Calculated properties

Q: What does r2SCANh give for Hf3TiO8 [I-42m]?
A: The heat of formation is -3.68 eV atom⁻¹.

Task: estimate the r2SCAN meta-GGA result for intermetallic Fe2NiBe3 [P63/mmc].
Answer: magnetization M 0.88 Bohr magnetons per atom

As measured, Fe0.75Rh0.25 (alloy) has a saturation moment per atom of 2.39 μB (0 K).
Q: What does DFT (PBE) give for intermetallic Fe3Rh [Pm-3n]?
A: The largest local moment is 2.73 Bohr magnetons, the J_s is 2.02 T, the magnitude of the spin polarization at the Fermi level is 11 % and the min(E_non-FM) − E_FM is 80 meV per magnetic atom.

Q: What does HSEsol give for the potassium calcium cadmium arsenide K2CaCdAs2 [Ibam]?
A: The computed smallest valence-to-conduction band separation at the same k-point is 1.58 eV, the crystal density is 3.57 g/cc and the decomposition energy ΔE_d (compound minus competing phases) is 35 meV atom⁻¹.